ZrSiTe (zirconium silicon telluride) (P4/nmm) by PBE → density of states within about 0.2 eV of the Fermi level 0.246 states/eV per atom, shear modulus (Hill average) 34.16 GPa, Young's modulus (Hill average) 78.82 GPa, elastic constant C11 170.9 GPa, elastic constant C12 32.52 GPa, elastic constant C13 18.50 GPa
fcc antimony (Fm3̄m) by PBE+D3 → density of states within about 0.2 eV of the Fermi level 0.703 states/eV per atom, mean Fermi velocity 13.79 10⁵ m/s
ZnPdZr₆ (Pm3̄) by PBE → density of states within about 0.2 eV of the Fermi level 1.301 states/eV per atom
CsCl-type ruthenium aluminide, -4.5% uniaxial deformation along [001] by PBEsol → density of states within about 0.2 eV of the Fermi level 0.727 states/eV per atom, mean Fermi velocity 5.902 10⁵ m/s, energy relative to the unstrained cell 22.56 meV/atom, uniaxial stress, positive in tension -12.50 GPa
Zn₂Ba (Imma), (001) in-plane biaxial strain of -3% by PBEsol → density of states within about 0.2 eV of the Fermi level 0.646 states/eV per atom
InLi₃ (I4/mmm) by PBEsol → density of states within about 0.2 eV of the Fermi level 0.383 states/eV per atom, mean Fermi velocity 6.945 10⁵ m/s, elastic constant C11 26.43 GPa, elastic constant C12 27.53 GPa, elastic constant C13 24.77 GPa, elastic constant C33 29.95 GPa
Co₆WTa (P4/mmm), (001) in-plane biaxial strain of -3.6% by PBE → density of states within about 0.2 eV of the Fermi level 0.995 states/eV per atom
CuMgO₂ (R3̄m) by TPSS → density of states within about 0.2 eV of the Fermi level 0.804 states/eV per atom, mean Fermi velocity 1.309 10⁵ m/s, spin polarisation near the Fermi level -100 %, largest spin moment on one atom 0.613 μB
BiLiSe₃ (R3̄c), at the lattice parameters of LiNbSe₃ by r²SCAN → density of states within about 0.2 eV of the Fermi level 0.735 states/eV per atom
alpha-PdBi₂ (C2/m), initial structure: C2/m by r2SCAN+D3(BJ) → density of states within about 0.2 eV of the Fermi level 0.346 states/eV per atom
MoTiN₂ (P3̄m1) by r²SCAN (remark: doubtful) → density of states within about 0.2 eV of the Fermi level 0.253 states/eV per atom
La3Pb (Pm-3m) by PBEsol → density of states within about 0.2 eV of the Fermi level 1.454 states/eV per atom
Ti₂CrMn (Fm3̄m) by r2SCAN+rVV10 → density of states within about 0.2 eV of the Fermi level 1.605 states/eV per atom, mean Fermi velocity 3.322 10⁵ m/s
VNb₃N₄ (Pm3̄m) by revPBE → density of states within about 0.2 eV of the Fermi level 0.555 states/eV per atom, largest spin moment on one atom 1.334 μB
C15b Ni₅Hf by LDA → density of states within about 0.2 eV of the Fermi level 1.058 states/eV per atom
Ru₃SiGe₄ (P3m1), (0001) in-plane biaxial strain of -2.25% by r²SCAN → density of states within about 0.2 eV of the Fermi level 0.686 states/eV per atom, energy relative to the unstrained cell 9.384 meV/atom, mean in-plane stress, positive in tension -3.552 GPa
HfSi3C2Ge2 (P3m1), at 6 GPa by LDA → density of states within about 0.2 eV of the Fermi level 0.409 states/eV per atom
Co₃Hf₃Ge₂Si (P6̄), at the lattice parameters of Ti₃Co₃Ge₂Si by PBEsol → density of states within about 0.2 eV of the Fermi level 0.599 states/eV per atom
SbO₂ (antimony tetroxide) (Fm3̄m) by r²SCAN → density of states within about 0.2 eV of the Fermi level 0.464 states/eV per atom, mean Fermi velocity 3.896 10⁵ m/s
WReSe4 (P-6m2) by optB88-vdW → density of states within about 0.2 eV of the Fermi level 0.611 states/eV per atom, largest spin moment on one atom 0.000 μB
Nb₃TaAs₂P₂ (Pmm2), +2.4% axial strain along [001] at fixed cross-section by PBEsol → density of states within about 0.2 eV of the Fermi level 0.175 states/eV per atom, energy relative to the unstrained cell 7.189 meV/atom, uniaxial stress, positive in tension 5.923 GPa
NiAs-type SnPt (P6₃/mmc) by PBE → density of states within about 0.2 eV of the Fermi level 0.364 states/eV per atom, mean Fermi velocity 9.719 10⁵ m/s
VCoB2 (I-4m2) by optB88-vdW → density of states within about 0.2 eV of the Fermi level 0.501 states/eV per atom
GeIn₂S₂Te₂ (Imm2) by LDA → density of states within about 0.2 eV of the Fermi level 0.308 states/eV per atom